First-principles data

With r2SCAN+rVV10//rev-vdW-DF2, we obtain for Al(C2H5)Cl* → AlCl* + C2H5* on Al/Ni-terminated NiAl(110) (remark: this method puts whole depositions too far uphill) a reaction energy with each species adsorbed separately of 0.64 eV.
With HSE06-D3(BJ)//r2SCAN+rVV10, we obtain for the reaction Hf(NMe2)4 → HfC8H24N4(H)* (in which the surface's O-H bond parts, with what it took from the surface in brackets; Hf(NMe2)4 = tetrakis(dimethylamido)hafnium) on amorphous HfO2 with 6.7 OH per nm² (1.19 nm² cell) (remark: not checked against measurements; one patch of a glass that a learned potential made) a reaction energy from the separated reactants to the adsorbed products of -3.05 eV.